Computed values

| Formula | System | Functional | Remark | Result |
|---|---|---|---|---|
| low-cristobalite SiO2(101) (single-silanol coverage: 4.9 nm⁻²) | band of the umbrella of CH3 bonded to In (2 modes per cell) at the reacting site after the step Hf-O-H* + InMe3 → Hf-O-InMe2* + CH4 (earlier: HfCl4 binds at O-H and loses Cl as HCl, then H2O replaces the grafted group's Cl with OH, releasing HCl (three times)), 1.6 nm² surface cell | GGA-PBEsol | not checked against measurements; noisy force constants; the product may have lower forms; rough, from few k-points | infrared band strength per cell, summed over the two in-plane axes 1.3 km/mol |
| pristine Si(100) in the p(2×2) asymmetric-dimer structure | band of the Si-Si stretch of Si bonded to three C and Si (mixed with the motion of the slab's own bonds; one mode per cell) at the reacting site after the step SiMe3(NMe2) → SiMe3* + NMe2*, 1.2 nm² surface cell | r²SCAN+rVV10 | not checked against measurements; the product may have lower forms | absolute IR intensity A per cell (E-field perpendicular to the surface) 0.1 km/mol |